First-principles data

PBEsol run on PdSi4TiZr2 [No. 6] finished: Debye temperature from elastic constants = 364.5 K
PBEsol run on Cs2S4SrZn2 [No. 12] finished: Debye temperature from elastic constants = 226.4 K
PBEsol run on AlAu2Cd [No. 123] finished: Debye temperature from elastic constants = 163.7 K
PBEsol run on RbCs2OCl [P4/mbm] finished: Debye temperature from elastic constants = 131.2 K
PBEsol run on HfMoTi2N4 [Pmm2] finished: Debye temperature from elastic constants = 660.2 K
PBEsol run on AlMo2Ru [No. 40] finished: Debye temperature from elastic constants = 472.2 K
PBEsol run on AuCuLa2 [No. 123] finished: Debye temperature from elastic constants = 169.0 K
r2SCAN run on AgCdI3 [No. 12] finished: Debye temperature from elastic constants = 98.39 K
PBEsol run on CuNb5 [Cmmm] finished: Debye temperature from elastic constants = 310.4 K
PBEsol run on AlCuIrZn [No. 119] finished: Debye temperature from elastic constants = 340.8 K
MACE-MPA-0 (machine-learned potential) run on aluminum niobate [No. 65] finished: Debye temperature from elastic constants = 687.4 K
PBEsol run on Au3S3TaTe [No. 160] finished: Debye temperature from elastic constants = 177.9 K
rev-vdW-DF2 run on In2PdZr [No. 123] finished: Debye temperature from elastic constants = 270.0 K
PBEsol run on Y2Rh2Cu [Immm] finished: Debye temperature from elastic constants = 270.9 K
PET-MAD-S 1.6 (machine-learned potential) run on Se8Sn2WZr [No. 12] finished: Debye temperature from elastic constants = 204.1 K
PBEsol run on Cu2MoTa4W [No. 38] finished: Debye temperature from elastic constants = 302.6 K